Simulation summary

DFT-r2SCAN gives intermetallic Fe6Co6NiPd (space group Amm2, no. 38) (remark: doubtful: it includes the strain energy of another functional's geometry) a ΔE_mix vs. I4mm Fe3Co3Pd and I4mm Fe3Co3Ni of 15.96 meV/atom.